Q: What does HSE06 on r2SCAN geometries give for a Ga atom (bonded to 5 O; 3.98 Å from the defect) at interstitial H (charge -1; as H on metal; nearest metals In at 1.8 Å, Ga at 1.9 Å, Ga at 2.5 Å, Ga at 2.8 Å and In at 3.8 Å) in amorphous InGaZnO4 quenched at 3 K/ps (remark: such values missed their lab check; a learned potential made the glass; usually not the lowest form at this charge; includes a lasting rearrangement of the glass)?
A: The nuclear quadrupole coupling constant C_Q of ⁷¹Ga is -22.0 MHz.